Mn3Pd7 (100) in No. 12, film 20.3 angstroms in thickness by DFT (LDA) (remark: not the ground state) -> electronic density of states near the Fermi level (within about 0.2 eV) 0.797 states/eV per atom, spin polarization near the Fermi level 3.33 %, largest atomic spin magnetic moment 4.280 μB